Simulation summary

Crystal  Symmetry  System  Method  Remark  Result
BaMgSi (010)  Pnma  film thickness 7.1 Å  MACE-MPA-0 (machine-learned potential)  -  E$_{surf}$ 0.69 J m-2
Pb$_{4}$SnS$_{5}$ (11$\bar{2}$0)  R$\bar{3}$m  film thickness 8.3 Å  PBEsol  -  E$_{vac}$ − E$_{CBM}$ 3.39 eV
TiTaRu$_{2}$  Cmmm  -  AM05  -  near-Fermi-level density of states (DOS, window half-width ≈ 0.4 eV) 1.048 states/eV per atom
Sc3InN4  Pmmn  (100) surface, 8.0 Å film  r²SCAN  -  E$_{surf}$ 2.71 J m-2
CrGa2AlO6  R3  neutral Ga vacancy (site 1 of 2), 40-atom cell  HSE06  doubtful  theoretical largest eigenvalue gap in the neighborhood of the Fermi level 2.157 eV
Zr$_{2}$VC (11$\bar{2}$0)  P6$_{3}$/mmc  film thickness 8.0 Å  r²SCAN  doubtful  workfunction 3.07 eV
V$_{2}$MoCr (110)  P4/mmm  film thickness 8.4 Å  LDA  -  near-Fermi-level density of states (DOS, window half-width ≈ 0.2 eV) 1.057 states/eV per atom
V$_{2}$Mo$_{3}$Cr$_{4}$ (10$\bar{1}$0)  P$\bar{3}$m1  film thickness 3.6 Å  r2SCAN+rVV10  -  E$_{surf}$ 3.51 J m-2